Computed values

InVO4 in #88
functional: DD-RSH-CAM with spin-orbit coupling
computed excess of the least direct gap over the band gap by DD-RSH-CAM: 0.13 eV